When ordered Sn0.5GeSi1.5N4 (C2, monoclinic) (-2.4% (001) biaxial strain) is calculated with PBE+D3(BJ), the calculated E_g^dir is 2.520 eV.
We ran DFT (PBEsol) on CdInAlO4 (R3m, rhombohedral) and found that its calculated E_g^dir is 1.004 eV.
When ordered Cd0.25Mg0.75S (P3m1, trigonal) is calculated with HSE06@PBE, the calculated E_g^dir is 3.178 eV.
When β-SiC (+1.5% (110) biaxial strain) is calculated with GW (G₀W₀@PBE), the calculated E_g^dir is 5.313 eV. Measurements on unstrained SiC (cubic, F-43m) find a smallest direct gap of 6.0 eV (300 K).